[HSE06 on r2SCAN geometries] low-density non-crystalline InGaZnO4 (mass density 5.24 g/cm³), In atom (bonded to 5 O at 2.05 to 2.20 Å) (the higher in coupling of 2 such), pristine structure from quench run 1 (remark: such values missed their lab check, which had only other elements; a learned potential made the glass): ¹¹⁵In NMR quadrupolar coupling parameter C_Q = 174 MHz